## Ru(10-10) + 1.1 F nm⁻² (terrace), etch step *RuO3 + *F → RuO3F(g) (the Ru is an adatom, and takes F from the terrace), lateral cell area of 0.92 nm²
transition-state theory on RPBE//r²SCAN+rVV10 results
remark: not checked against measurements; its electronic state is in doubt; r2SCAN+rVV10's magnetism here may be an artefact; the products lie above the transition state
lg k from the beginning of the path, k in s⁻¹, at 25 °C: 7.8
lg k from the beginning of the path, k in s⁻¹, at 250 °C: 9.9
lg k from the beginning of the path, k in s⁻¹, at 600 °C: 11.0

## unmodified platinum (111), ordered monolayer of the phosphonic acid C11H25O3P (R-PO(OH)2 → RPO3H* + ½ H2, R = undecyl)
r²SCAN+rVV10 on rev-vdW-DF2 geometries results
remark: this kind of calculation missed its lab check; at one density or more, includes a rearrangement of the surface
optimal packing density among 3.75, 4.28 and 5 (lowest energy per molecule): 5.00 molecules/nm²

## WO3 [P21/c], Bi on W's site
HSE06 hybrid DFT results
shortest Bi–O separation, defect charge +3: 1.96 angstrom
off-center displacement of Bi (charge state +3): 0.50 angstrom
shortest Bi–O separation, defect charge +1: 2.11 angstrom
off-center displacement of Bi (charge state +1): 0.43 angstrom
shortest Bi–O separation, defect charge -1: 1.98 angstrom
off-center displacement of Bi (charge state -1): 0.07 angstrom

## monoclinic InGaZnO4 [P2/m, #10], Tc-for-Ga substitution, Ga and Zn ordered in rows, charge +1, spin 3/2, about Cs symmetry, nucleus: Tc with 5 O at 1.89 to 2.09 Å, part of the defect and with the most spin
PBEsol on HSE06 geometries results
spin-up minus spin-down electron count in the atom's Voronoi cell: 2.117 electrons

## Mo(110) (clean), band of the symmetric Mo-O stretch of O bonded to C and two Mo (mixed with the Mo-C stretch of C bonded to Co, three Mo and O; one mode per cell) at the reacting site after the step CoCp(CO)2 → Co(C5H5)(CO)* + CO*, lateral cell size 1.1 nm²
r²SCAN+rVV10 results
remark: the product may have lower forms
average length of the bonds undergoing the stretching vibration: 2.186 angstrom
Cartesian IFC between the bonded atoms in the bond direction: 6.3 eV/Å²
contribution of the assigned motion to the band: 56 %

## Si-Si back-bond oxidation of corner SiH-Si on an H-saturated Si10 cluster mimicking a (111) silicon face, by H2O2 and NH3 in water, 3 extra explicit H2O, preassociated etchant at 1 mol/L, multistep oxidation
ωB97M-V/SMD//B3LYP-D4 results
remark: this method missed its lab check
ΔG‡(25 °C, largest rise from reactants or any earlier minimum): 74.8 kJ mol⁻¹
log10 of the pseudo-first-order Eyring rate constant per bond in s⁻¹ at 25 °C and 1 mol/L preassociated etchant: -0.3

## monoclinic HfO2 [#14], lanthanum–yttrium defect pair (LaHf–YHf), charge -1, spin 1/2, about C1 symmetry, nucleus: Y with 7 O at 2.15 to 2.46 Å, part of the defect, 2.17 Å from the atom with the most spin
PBEsol on HSE06 geometries results
remark: this charge is never the stable one
spin-up minus spin-down electron count in the atom's Voronoi cell: -0.005 electrons

## α-cristobalite SiO2(101) with 4.9 single silanols per nm², band of the rock of CH3 bonded to Si (mixed with the antisymmetric Si-C stretch of CH3 bonded to Si; the 3rd highest in wavenumber of 3 such; one mode per cell) at the reacting site after the step O-H* + SiMe3(OMe) → O-SiMe2(OMe)* + CH4, 1.6 nm² cell
r²SCAN+rVV10 results
remark: such values missed their lab check in r2SCAN+rVV10; the product may have lower forms; less sure, as it couples to atoms that were held
harmonic vibrational frequency: 692 cm-1
harmonic wavenumber with deuterium substituted for hydrogen: 551 cm-1

## wurtzite GaN [P63mc], Mg on Ga's site next to Zn on Ga's site, charge -1, spin 1/2, about C1 symmetry, nucleus: Ga with 4 N at 1.92 to 1.96 Å, 3.64 Å from the atom with the most spin
r²SCAN on HSE06 geometries results
⁶⁹Ga quadrupolar coupling constant C_Q: -7.78 MHz
spin-up minus spin-down electron count in the atom's Voronoi cell: -0.002 electrons

## ferroelectric Pca2_1 Hf0.5Zr0.5O2(001) film sandwiched between Ti-terminated TiN(111) electrodes under short-circuit conditions, 8 cation planes thick, ordered alloy, rock-salt TiN strained to fit the film, abrupt single-domain model, polarization counted from cubic fluorite, with Y in place of all the outermost cations and 1/2 O removed for each outermost cation at its top interface, polarized toward the top interface
r²SCAN+rVV10 results
remark: not checked against measurements
film-center-to-bulk ratio of out-of-plane polarization: 91 %

## hydroxylated (0001) surface of wurtzite ZnO with 5.6 bridging OH groups per nm², surface O atom (bonded to H and Zn, and to In of the adsorbate; 0.5 Å above the adsorbate-free surface's top heavy atom) beside the adsorbed product of the step O-H* + In(acac)3 → O-In(acac)2* + Hacac, areal coverage of 0.92 per square nanometer
r²SCAN on r²SCAN+rVV10 geometries results
remark: the slab has an unscreened polarization field; the product may have lower forms
atoms-in-molecules (AIM) charge on O in the ground state: -1.26 e
q_Bader(O) with the core hole (hole charge included): -0.99 e

## a-Si3N4 (NH2 areal density = 4.3 nm⁻², NH areal density = 4.3 nm⁻²), etch step (*N)3Si(NH2) + HF(g) + NH3(g) → (*N)3SiF + NH3(g) + NH3(g) (HF replacing NH2, with NH3 as the proton's relay), Si site, reactant r(Si-N) = 1.73, 1.73, 1.79, 1.79 Å, rupture of the 1.73 Å bond, A_cell = 1.16 nm²
RPBE//r²SCAN+rVV10 results
remark: r2SCAN+rVV10 missed its lab check on barriers; a proton is already shared or passed in the adsorbed state; its edge-sharing tetrahedra may be unusually reactive; one patch of a glass that a learned potential made; one site of one small amorphous model; the surface is metastable, as it has a lower form
E_act (measured from the beginning of the reaction pathway): 1.07 eV
largest forward energy span between any two states of the reaction profile, including desorption: 1.07 eV